formula  symmetry  theory  result
CaPd5As2  Immm  DFT (r2SCAN)  E_form -0.61 eV/atom
Zr6CrIn2  P-62m  DFT (r2SCAN)  net magnetic moment μ 0.00 Bohr magnetons per atom
Zr2Ti5Ni2Zn  P4/mbm  DFT (r2SCAN)  reflectivity at 450 nm 53 %; reflectivity at 550 nm 59 %; reflectivity at 633 nm 58 %; reflectivity at 650 nm 58 %
UOICl  R3m  r2SCAN+rVV10  conduction-band effective mass parallel to the ab plane 3.2 m_e
WRh5Zn4  P4/mmm  DFT (r2SCAN)  bulk modulus B0 217 GPa
ScVCo2Sb2  Pmn21  r2SCAN shifted to the HSE06 gap  long-wavelength refractive index 4.35; ε∞ 19.0; optical constant n at 589 nm 5.84; double refraction at long wavelengths 0.039; birefringence at 589 nm 0.389; direct absorption onset at α = 1 μm⁻¹ 1.52 eV
La2Co2Ga2N  C2/m  DFT (r2SCAN)  EFG Vzz (N) 0.84 ×10²¹ V/m²; N quadrupolar asymmetry parameter ηQ 0.91; magnitude of the N quadrupole coupling constant 0.414 MHz; highest pure quadrupole resonance frequency of nitrogen 0.405 MHz
ZrNbNi6  P-6m2  DFT (r2SCAN)  interband ε2 at 0.5 eV 25; interband ε2 at 0.75 eV 23; interband ε2 at 1 eV 28; interband ε2 at 1.25 eV 37; interband ε2 at 1.5 eV 42; interband ε2 at 2 eV 44